r2SCAN meta-GGA predicts that orthorhombic LaNi₄In (Cmmm) has a mean Bader effective charge QB of La of 1.42 e, a mean Bader effective charge QB of Ni of -0.37 e and a mean Bader effective charge QB of In of 0.07 e.
r2SCAN meta-GGA gives tetragonal Y₂Pt₂Bi (P4/mbm) a principal EFG component Vzz at the Y site of 8.00 ×10²¹ V/m², an asymmetry parameter of the electric field gradient at Y of 0.46, a principal EFG component Vzz at the Bi site of 3.72 ×10²¹ V/m², an asymmetry parameter of the electric field gradient at Bi of 0.00, an abs(CQ) for Bi of 38.0 MHz and a frequency of the uppermost Bi NQR line of 6.33 MHz.
r2SCAN+rVV10 predicts that Rb2GeS3 (C2/m) has a conduction-band effective mass of 1.20 m_e.
r2SCAN meta-GGA predicts that monoclinic Rb₃CuO₂ (P2₁/c) has an energy separation between the two highest valence bands of 0.00 eV.
HSE06 hybrid DFT gives trigonal Rb₃LiCr₂O₈ (P3̄m1) a calculated minimum vertical gap between the valence and conduction bands of 4.47 eV and a calculated Eg^SOC of 4.47 eV.
r2SCAN meta-GGA predicts that monoclinic Ag₃PtRh₃O₈ (C2/m) has an incompressibility of 137 GPa.
r2SCAN+rVV10 gives triclinic NH₄ZnBr₃ (P1) a volume of 19.4 A^3/atom.
r2SCAN meta-GGA gives trigonal CaGa₂Ge₂ (P3̄m1) an abs(CQ) for Ga of 13.2 MHz, a frequency of the uppermost Ga NQR line of 6.59 MHz, a principal EFG component Vzz at the Ge site of -1.77 ×10²¹ V/m², an asymmetry parameter of the electric field gradient at Ge of 0.00, an abs(CQ) for Ge of 8.40 MHz and a frequency of the uppermost Ge NQR line of 1.40 MHz.
r2SCAN meta-GGA gives orthorhombic Mg₆Pt₂Sn (Immm) a number of electrons in occupied 5d states per Pt atom of 9.5, a centre of gravity of the occupied Pt 5d states with respect to the Fermi energy of -3.52 eV, a number of electrons in occupied 5s states per Sn atom of 1.7, a centre of gravity of the occupied Sn 5s states with respect to the Fermi energy of -7.83 eV, a number of electrons in occupied 5p states per Sn atom of 4.0 and a centre of gravity of the occupied Sn 5p states with respect to the Fermi energy of -3.00 eV.
r2SCAN meta-GGA gives tetragonal La₂Au₄Ga₃Sb (P4̄m2) a 400–700 nm absorption cross section per volume of a sphere in water in the small-particle limit of 18 μm²/μm³ and a 700–1350 nm absorption cross section per volume of a sphere in water in the small-particle limit of 6.3 μm²/μm³.
r2SCAN meta-GGA predicts that double perovskite Sr₂LuBiO₆ has a C44 of 77.3 GPa, a C55 of 67.8 GPa, a C66 of 80.2 GPa, a C15 of -0.4 GPa, a C25 of 2.8 GPa and a C35 of -4.2 GPa.
r2SCAN+rVV10 predicts that monoclinic Sn₃WO₆ (C2/c) has an in-plane effective electron mass m*e,∥ of 1.6 m_e, a m*_DOS (electrons) of 2.3 m_e, a Nc at 300 K of 8.6e+19 per cm³, an energy separation to the next conduction band of 0.07 eV, a hole effective mass mp* of 4.4 m_e and an effective mass of holes within the layers of 5.0 m_e.
r2SCAN meta-GGA predicts that SrY2Ni4Ga2 (C2/m) has a R at λ = 450 nm of 52 %, a R at λ = 550 nm of 51 %, a R at λ = 633 nm of 53 % and a R at λ = 650 nm of 53 %.
r2SCAN+U+rVV10 predicts that triclinic CoSb₂O₃Br₂ (P1̄) has an in-plane effective electron mass m*e,∥ of 0.96 m_e, a m*_DOS (electrons) of 2.2 m_e, a Nc at 300 K of 8.1e+19 per cm³, an energy separation to the next conduction band of the same spin of 0.02 eV, a hole effective mass mp* of 1.6 m_e and an effective mass of holes within the layers of 1.1 m_e.
r2SCAN+rVV10 gives trigonal TiW₂Se₂S₄ (P3m1) a principal EFG component Vzz at the Ti site of -5.42 ×10²¹ V/m², an asymmetry parameter of the electric field gradient at Ti of 0.00, an abs(CQ) for Ti of 32.4 MHz and a frequency of the uppermost Ti NQR line of 6.94 MHz.
r2SCAN shifted to the HSE06 gap gives triclinic ZnAl₂Se₃S (P1) a 589 nm refractive index for polarization 38° off the c-axis of 2.43, a 589 nm refractive index for polarization 57° off the c-axis of 2.44 and a principal refractive index at 589 nm (46° from b) of 2.44.